Simulation summary

Calculations on Ti4TlIn3Sn4 (Cm, no. 8) with r2SCAN (remark: doubtful: the cell and its end members may not have kept one structure) yield a ΔE_mix vs. Cmcm TiInSn and Cmcm TiTlSn of 25.18 meV per atom.